AlN, Sc–H complex (Sc_Al–H_i), charge 0, spin 1/2, about Cs symmetry, nucleus: Sc with 1 H at 2.03 Å and 4 N at 2.05 to 2.11 Å, part of the defect, 2.03 Å from the atom with the most spin by DD-PBE0 on HSE06 geometries (remark: transition-metal guests' couplings missed their lab check; this charge is never the stable one) -> a_iso(⁴⁵Sc) -16.8 MHz, anisotropic hyperfine constant b of ⁴⁵Sc (A∥ = a + 2b) 12.2 MHz
α-cristobalite SiO2(101) with a surface chlorine density of 4.9 nm⁻², etch step (*O)3SiCl + HF(g) + H2O(g) → (*O)2SiClF + *OH + H2O(g) (HF breaking the Si-O back bond, with H2O as the proton's relay), simulation box with 1.63 nm² in-plane area by RPBE//r2SCAN+rVV10 (remark: r2SCAN+rVV10 missed its lab check on barriers; a better way to the gas may need less) -> effective barrier (largest energy rise from an earlier to a later state along the pathway, including desorption) 1.33 eV
aqueous Si–O hydrolysis (cluster: Si(OSiH3)3-OH, model for: SiO2, reagent: H2O, assisting species: NH3), explicit solvation by 3 further H2O, 1 mol dm⁻³ etchant, by an associative mechanism by PBE0-D3(BJ)/SMD//B3LYP-D4 (remark: this method missed its lab check) -> free energy of the pre-reaction complex with respect to the isolated reactants at 25 °C 0.2 kJ/mol, G_rel of the 1st TS (forming Si–O bond, 25 °C, zero at separated reactants) 64.8 kJ/mol, G_rel of the 1st intermediate (adduct, T = 25 °C, referenced to separated reactants) 47.2 kJ/mol, ΔG(separated reactants → adduct Int2) at 25 °C 35.4 kJ/mol, Gibbs free energy change at 25 °C from the isolated reactants to the third transition state (transfer of hydrogen) 54.6 kJ/mol, Gibbs free energy of the fourth transition state (Si-O bond cleavage) relative to the separated reactants at 25 °C 62.1 kJ/mol
iron substituting for gallium together with added hydrogen near the amorphous SiO2/amorphous InGaZnO4 interface, in the amorphous InGaZnO4, 2.6 Å away from interface 1 by r2SCAN (remark: one site in one model; includes a wider rearrangement of the stack; not checked against measurements) -> E_bind (> 0 if bound) relative to interstitial H 6.0 Å into amorphous InGaZnO4, EF at VBM (a-InGaZnO4) 0.08 eV